Within r²SCAN, orthorhombic RbH3Te [Pnnm, orthorhombic] is found to have a nearest-neighbour spacing d(H–H) of 0.75 angstrom, a nearest-neighbour spacing d(Te–Te) of 2.80 angstrom and a d_NN(Rb–H) of 3.00 angstrom.